Crystal & Symmetry & Theory & Calculated E_g (direct) [eV] \\
\hline
tetragonal CsLi2CuS2 & I4/mmm & HSE06 hybrid DFT & 3.88 \\
orthorhombic NaV4O10 & Pna21 & r2SCAN+U & 1.00 \\